the transition state of the gas-phase oxidative addition Rh(EtCp)(CO) + NH3 → RhH(EtCp)(NH2)(CO), singlet path by ωB97X-D3(BJ) -> N-H distance (breaking bond) 1.53 Å, N-H Mayer bond order (breaking bond) 0.39, Rh-N distance (forming bond) 2.08 Å, Rh-N Mayer bond order (forming bond) 0.57, Rh-H distance (forming bond) 1.57 Å, Rh-H Mayer bond order (forming bond) 0.58
the reactant complex of the gas-phase oxidative addition CoCl2 + NH3 → CoH(NH2)Cl2, quartet by ωB97X-D3(BJ) -> N-H distance (bond that the reaction breaks) 1.02 Å, N-H Mayer bond order (bond that the reaction breaks) 0.98, Co-N distance (bond that the reaction forms) 2.09 Å, Co-N Mayer bond order (bond that the reaction forms) 0.42, Co-H distance (bond that the reaction forms) 2.62 Å, Co-H Mayer bond order (bond that the reaction forms) 0.00